Calculated properties

rev-vdW-DF2 gives bromine adatom on a clean iridium (111) surface (0.98 adsorbates per nm²) a shortest bond from adsorbate Br to surface Ir of 2.61 Å.